Computed values

According to transition-state theory on HSE06-D3(BJ)//r2SCAN+rVV10, the etch step (*C)3CH + H(g) → (*C)2CH2 + *C• (H• breaking the C-C back bond) on diamond(111), with one H on each top C atom (0.88 nm² cell) (remark: this method missed its lab check on barriers; a lower path may exist; semilocal DFT tends to lower or remove radicals' barriers) has a log10 of the rate of crossing the barrier in s⁻¹ (from the gas at 1 Torr, per free site, 25 °C) of -33.6, a log10 of the rate of crossing the barrier in s⁻¹ (from the gas at 1 Torr, per free site, 250 °C) of -17.1 and a log10 of the rate of crossing the barrier in s⁻¹ (from the gas at 1 Torr, per free site, 600 °C) of -8.3.

According to r²SCAN, a Ga atom (bonded to 4 O; to 5 O without the defect; 2.29 Å from the defect) at an O vacancy (charge +2; the missing O was bonded to 3 Ga; nearest metals Ga at 2.3 Å, Ga at 2.3 Å, Ga at 2.5 Å, Ga at 3.1 Å and Ga at 3.1 Å) in Ga2O3 with an amorphous structure (remark: such values missed their lab check; a learned potential made the glass) has a quadrupole coupling C_Q of ⁷¹Ga of 30.4 MHz and a field-gradient asymmetry η of 0.60.

At the HSE06 level, a near-interface O interstitial at Al2O3 on GaN(0001) (2.2 Å into the GaN from interface 1, the Ga face, (0001), of GaN against Al2O3, bonded to 4 Ga at charge +2, bonded to 3 Ga at charge -2) (remark: one site in one model) shows a net spin moment (charge state -2) of 0.00 μB, a length of the O atom's shortest bond, to Ga (charge state -2) of 1.875 Å and an intrinsic atomic orbital (IAO) charge of the O atom (charge state -2) of -0.84 e.

According to LDA + Kubo-Greenwood on PBEsol geometries, anti-site disordering in rhodium silicide (RhSi) (space group No. 62) (LRO parameter 0.50, ordered = 1, random = 0, no phonons, orientation-averaged) (remark: not checked against measurements; the lattice partly rebuilt itself on relaxing; a cell changed shape, which a film might not allow; not fully relaxed) has a residual resistivity of 248 μΩ cm.

At the r2SCAN + one-dimensional multiphonon theory with HSE06 coupling level, a Mn-for-Y substitution in C-type yttria (6-fold O-coordinated Y site, mean distance 2.28 Å, total magnetic moment 4 μB for q = 0 and 5 μB for q = -1) (remark: the carrier changes its orbital on the way; the host also self-traps holes; from an extrapolated curve; other routes probably dominate; such values missed their lab check badly, and real capture can be far faster) shows a direct multiphonon capture cross-section at 300 K (hole capture at charge -1) of 1e-16 cm².

According to r2SCAN with a full core hole, an O atom (of a hydroxyl; neighbours In at 2.17 Å (which has 5 O), In at 2.26 Å (6 O), Zn at 2.26 Å (5 O); H at 0.971 Å; 0.97 Å from the defect) at interstitial H (charge +1; as a hydroxyl; nearest metals In at 2.6 Å, Zn at 2.7 Å, In at 2.8 Å, Zn at 2.9 Å and In at 3.0 Å) in amorphous InGaZnO_x (In/Ga/Zn molar ratio 1/2/1) (1 eV line broadening, absolute energy scale set by the measured peak of ZnO) (remark: not checked against measurements; a learned potential made the glass) has a peak cross-section of the O K-edge absorption (1st of 3 peaks) of 1.35 Mb, a peak cross-section of the O K-edge absorption (2nd of 3 peaks) of 0.60 Mb and a peak cross-section of the O K-edge absorption (3rd of 3 peaks) of 0.50 Mb.

According to RPBE, a regular Si-N bond near the nitrided SiO2/4H-SiC interface on the polar faces (1.6 Å into the amorphous SiO2 from interface 1, the Si face, (0001), of 4H-SiC against nitrided SiO2, total charge 0, reaction: Si-N + H2 → Si-H + H-N) (remark: one path at one site in one model; may include a change elsewhere in the stack; not checked against measurements) has a forward barrier of 2.40 eV, a reverse barrier of 1.29 eV and a reaction energy (final less initial state) of 1.11 eV.

At the LDA level, ZnO with 12.5% cation-site In doping compensated by 6.25% cation-site vacancies in the layered-hexagonal (h-BN-type) phase, layers held planar (relaxed lattice parameters and positions (zero stress), one Zn39In6O48 SQS, no configurational averaging) (remark: not checked against measurements) shows an energy relative to the wurtzite phase of 65.2 meV per formula unit.